Calculated properties

When ordered Ge₁.₅Si₁.₅N₄ (space group No. 146) (+3% uniaxial strain along [0001]) is calculated with DFT-r2SCAN, the electron effective mass m* is 0.33 m_e.
We ran rVV10 on F (space group No. 166) (remark: doubtful: two programs disagree under rVV10) and found that its electron effective mass m* is 1.64 m_e.
We ran BEEF-vdW on ordered Mg₀.₅Cd₀.₅O (space group No. 59) and found that its electron effective mass m* is 0.21 m_e.
When C₁₅H₁₅N₃O₂ (space group No. 2) (at 2 GPa) is calculated with vdW-DF2, the electron effective mass m* is 3.01 m_e.
When Rb₂GeBr₄ (space group No. 139) is calculated with MS0, the electron effective mass m* is 0.20 m_e.
We ran GFN1-xTB (tight binding) on W2Mo2SSe7 (space group P3m1) (+1% biaxial strain in the (0001) plane) (remark: doubtful: it relaxed to a cell whose proportions differ from the given one's by over 8%) and found that its electron effective mass m* is 0.93 m_e.
When SnO (space group No. 31) (+5.4% shear strain between [001] and [010]) is calculated with rev-vdW-DF2 (remark: doubtful: the differences between the cells may be largely numerical noise or rounding), the electron effective mass m* is 0.34 m_e.
We ran optPBE-vdW on Mg2SiTe4 (space group I-42m) and found that its electron effective mass m* is 0.70 m_e.
We ran r2SCAN+D4 on C₁₈H₁₆O₄S₂ (space group No. 14) (at 2 GPa) and found that its electron effective mass m* is 7.47 m_e.
We ran vdW-DF2 on tetragonal KNbO₃ (+1.8% shear strain between [110] and [001]) (remark: doubtful: the cells may differ in a second way, such as a distortion that only some of them made, so their differences needn't come from the stated change) and found that its electron effective mass m* is 0.58 m_e.
We ran MGGAC on ordered Cs₂PbCl₂I₀.₅Br₁.₅ (space group No. 38) and found that its electron effective mass m* is 0.36 m_e.
We ran DFT-HSE06 on Lu2Cu2SrPbS6 (space group Amm2) (-0.75% uniaxial strain along [100]) (remark: doubtful) and found that its electron effective mass m* is 0.61 m_e.